At the r2SCAN+rVV10 level, the scandium nickel antimonide Sc2NiSb [Amm2] shows a formation energy of -0.74 eV/atom.